Crystal; Symmetry; Functional; Result
Zr₂HfScN; P4/mmm; DFT-r2SCAN; "scandium 3d density of states at the Fermi energy per eV per scandium atom 1.28; hafnium 5d density of states at the Fermi energy per eV per hafnium atom 0.64; zirconium 4d density of states at the Fermi energy per eV per zirconium atom 0.86; nitrogen 2p density of states at the Fermi energy per eV per nitrogen atom 0.059"
LaNiAl2; Cmcm; DFT-r2SCAN; "lanthanum 5d density of states at the Fermi energy per eV per lanthanum atom 0.79; lanthanum 4f density of states at the Fermi energy per eV per lanthanum atom 0.067; nickel 3d density of states at the Fermi energy per eV per nickel atom 0.30; aluminum 3p density of states at the Fermi energy per eV per aluminum atom 0.34"
BaYSn; P4/nmm; DFT-r2SCAN; "barium 5d density of states at the Fermi energy per eV per barium atom 0.12; yttrium 4d density of states at the Fermi energy per eV per yttrium atom 0.16; tin 5s density of states at the Fermi energy per eV per tin atom 0.002; tin 5p density of states at the Fermi energy per eV per tin atom 0.029"
Ba3Ir4Si16; I4/mmm; DFT-r2SCAN; "barium 5d density of states at the Fermi energy per eV per barium atom 0.36; iridium 5d density of states at the Fermi energy per eV per iridium atom 0.40; silicon 3p density of states at the Fermi energy per eV per silicon atom 0.48"
Ta3Mo2; I4/mmm; DFT-r2SCAN; "tantalum 5d density of states at the Fermi energy per eV per tantalum atom 0.63; molybdenum 4d density of states at the Fermi energy per eV per molybdenum atom 0.89"
CuPd₁₂Fe₆; R-3; DFT-r2SCAN; "iron 3d density of states at the Fermi energy per eV per iron atom 0.92; palladium 4d density of states at the Fermi energy per eV per palladium atom 0.28; copper 3d density of states at the Fermi energy per eV per copper atom 0.19"
Ga₃Zn₃Ag₂; C2/m; DFT-r2SCAN; "silver 4d density of states at the Fermi energy per eV per silver atom 0.051; zinc 3d density of states at the Fermi energy per eV per zinc atom 0.007; gallium 4s density of states at the Fermi energy per eV per gallium atom 0.082; gallium 4p density of states at the Fermi energy per eV per gallium atom 0.30"
rock salt neptunium bismuthide; -; r2SCAN+rVV10; "neptunium 6d density of states at the Fermi energy per eV per neptunium atom 0.15; neptunium 5f density of states at the Fermi energy per eV per neptunium atom 0.13; bismuth 6s density of states at the Fermi energy per eV per bismuth atom 0.001; bismuth 6p density of states at the Fermi energy per eV per bismuth atom 0.055"
Zr₄AuC₂Bi; P-6m2; DFT-r2SCAN; "zirconium 4d density of states at the Fermi energy per eV per zirconium atom 0.85; gold 5d density of states at the Fermi energy per eV per gold atom 0.12; carbon 2p density of states at the Fermi energy per eV per carbon atom 0.15; bismuth 6s density of states at the Fermi energy per eV per bismuth atom 0.011; bismuth 6p density of states at the Fermi energy per eV per bismuth atom 0.26"
Ru₂YSrSi₂; P4mm; DFT-r2SCAN; "strontium 4d density of states at the Fermi energy per eV per strontium atom 0.90; yttrium 4d density of states at the Fermi energy per eV per yttrium atom 0.82; ruthenium 4d density of states at the Fermi energy per eV per ruthenium atom 0.49; silicon 3p density of states at the Fermi energy per eV per silicon atom 0.31"
SnAuAg₆; Pmm2; DFT-r2SCAN; "silver 4d density of states at the Fermi energy per eV per silver atom 0.047; gold 5d density of states at the Fermi energy per eV per gold atom 0.054; tin 5s density of states at the Fermi energy per eV per tin atom 0.091; tin 5p density of states at the Fermi energy per eV per tin atom 0.55"
NpIr2; Fd-3m; DFT-r2SCAN; "neptunium 6d density of states at the Fermi energy per eV per neptunium atom 0.42; neptunium 5f density of states at the Fermi energy per eV per neptunium atom 1.38; iridium 5d density of states at the Fermi energy per eV per iridium atom 0.73"
AgZr₃N; Pm-3m; DFT-r2SCAN; "zirconium 4d density of states at the Fermi energy per eV per zirconium atom 0.73; silver 4d density of states at the Fermi energy per eV per silver atom 0.10; nitrogen 2p density of states at the Fermi energy per eV per nitrogen atom 0.045"
Ga₂La₃Si; Pnma; DFT-r2SCAN; "lanthanum 5d density of states at the Fermi energy per eV per lanthanum atom 0.73; lanthanum 4f density of states at the Fermi energy per eV per lanthanum atom 0.060; gallium 4s density of states at the Fermi energy per eV per gallium atom 0.012; gallium 4p density of states at the Fermi energy per eV per gallium atom 0.37; silicon 3p density of states at the Fermi energy per eV per silicon atom 0.14"
GaAu₂Mg₃Ca₂; Cm; DFT-r2SCAN; "calcium 3d density of states at the Fermi energy per eV per calcium atom 0.51; gold 5d density of states at the Fermi energy per eV per gold atom 0.053; gallium 4s density of states at the Fermi energy per eV per gallium atom 0.036; gallium 4p density of states at the Fermi energy per eV per gallium atom 0.79"
In₂ZnAg; R-3m; DFT-r2SCAN; "silver 4d density of states at the Fermi energy per eV per silver atom 0.047; zinc 3d density of states at the Fermi energy per eV per zinc atom 0.006; indium 5s density of states at the Fermi energy per eV per indium atom 0.097; indium 5p density of states at the Fermi energy per eV per indium atom 0.35"
Mn4ZnC2P; P-6m2; DFT-r2SCAN; "manganese 3d density of states at the Fermi energy per eV per manganese atom 0.24; zinc 3d density of states at the Fermi energy per eV per zinc atom 0.006; carbon 2p density of states at the Fermi energy per eV per carbon atom 0.030; phosphorus 3p density of states at the Fermi energy per eV per phosphorus atom 0.067"
TiNbPd6; P4/mmm; DFT-r2SCAN; "titanium 3d density of states at the Fermi energy per eV per titanium atom 2.18; niobium 4d density of states at the Fermi energy per eV per niobium atom 2.16; palladium 4d density of states at the Fermi energy per eV per palladium atom 0.22"
Al₃Tm₂Si₂; C2/m; DFT-r2SCAN; "thulium 5d density of states at the Fermi energy per eV per thulium atom 0.42; aluminum 3p density of states at the Fermi energy per eV per aluminum atom 0.16; silicon 3p density of states at the Fermi energy per eV per silicon atom 0.14"
Hf₃ScN₂; P-3m1; DFT-r2SCAN; "scandium 3d density of states at the Fermi energy per eV per scandium atom 0.82; hafnium 5d density of states at the Fermi energy per eV per hafnium atom 1.01; nitrogen 2p density of states at the Fermi energy per eV per nitrogen atom 0.16"
Y2N; R-3m; r2SCAN+rVV10; "yttrium 4d density of states at the Fermi energy per eV per yttrium atom 0.47; nitrogen 2p density of states at the Fermi energy per eV per nitrogen atom 0.023"
Ga₂AuHf₂; P4/mbm; DFT-r2SCAN; "hafnium 5d density of states at the Fermi energy per eV per hafnium atom 0.41; gold 5d density of states at the Fermi energy per eV per gold atom 0.090; gallium 4s density of states at the Fermi energy per eV per gallium atom 0.016; gallium 4p density of states at the Fermi energy per eV per gallium atom 0.11"
C15 Pt₂Sr; -; DFT-r2SCAN; "strontium 4d density of states at the Fermi energy per eV per strontium atom 0.30; platinum 5d density of states at the Fermi energy per eV per platinum atom 0.59"
Nb6RhC4; Cmcm; DFT-r2SCAN; "niobium 4d density of states at the Fermi energy per eV per niobium atom 0.51; rhodium 4d density of states at the Fermi energy per eV per rhodium atom 0.60; carbon 2p density of states at the Fermi energy per eV per carbon atom 0.10"